{"compound": "Ge2SiN4", "space_group": "Pm", "method": "PBE", "energy of formation [eV/atom]": -0.34}
{"compound": "AlInZnO4", "space_group": "R3m", "system": "(11-20) surface, 6.6 Å film", "method": "PBEsol", "electron affinity [eV]": 4.47}
{"compound": "LiGaCl4", "space_group": "C2/m", "system": "sheet, 2 layers", "method": "PBE+D3(BJ)", "cleavage energy [J/m2]": 0.21}
{"compound": "HfGeSi2N4O2", "space_group": "P1", "method": "PBE", "hole mass (harmonic mean over directions) [m_e]": 1.570, "energy of mixing from GeSiN2O and HfSiN2O in the Cm structure [meV/atom]": 25.16}
{"compound": "H2CrO2", "space_group": "Cmc2_1", "system": "sheet, 2 layers", "method": "HSEsol", "remark": "not the ground state", "net moment [μB/atom]": 0.80}
{"compound": "Ga4InSb5", "space_group": "Cm", "system": "zinc incorporated on the gallium sublattice (site 3 of 4), 25% Zn", "method": "PBEsol", "lattice constant a [Å]": 14.45, "lattice constant b [Å]": 4.321, "lattice constant c [Å]": 10.72, "mean distance from the doped site to its 4 nearest neighbours [Å]": 2.609, "change in volume per atom [%]": -1.451}
{"compound": "CoRh", "space_group": "R-3m", "method": "PBEsol", "lattice constant a [Å]": 2.603, "lattice constant c [Å]": 12.48, "density [g/cm³]": 11.01, "mean distance to the nearest neighbour [Å]": 2.566, "shortest distance between two atoms [Å]": 2.566}
{"compound": "ZrTe2", "space_group": "P-3m1", "system": "sheet, 1 layer", "method": "PBE+rVV10L", "remark": "doubtful: it includes the strain energy of another functional's geometry", "energy of formation [eV/atom]": -0.78}
{"compound": "TiZrSi4", "space_group": "P2_1/m", "system": "(010) surface, 5.4 Å film", "method": "PBEsol", "work function [eV]": 4.37}
{"compound": "W2Ta2GeSi7", "space_group": "Imm2", "system": "neutral silicon vacancy (site 3 of 7), 24-atom cell, from the pure elements", "method": "PET-OMat-S (machine-learned potential)", "defect formation energy [eV]": 2.22}
{"compound": "CdO", "space_group": "F-43m", "method": "HSE06", "calculated band gap [eV]": 0.99, "measured": "CdO (phase not stated): band gap = 0.84 eV (100 K, indirect, thermoreflectance)"}
{"compound": "NbHfS4", "space_group": "P2/m", "method": "PBE+D3(BJ)", "remark": "without LO-TO splitting", "top optical phonon [cm-1]": 363}